At the r2SCAN+rVV10 level, Sc₂AlSbS₆ [No. 148] shows a density of 3.36 g/cm³ and a cohesive energy of 4.74 eV/atom. At the r2SCAN+rVV10 level, NaLiAl2Te4 [I-42m] shows a density of 3.90 g/cm³, an energy above competing phases of 57 meV/atom and a cohesive energy of 3.28 eV/atom.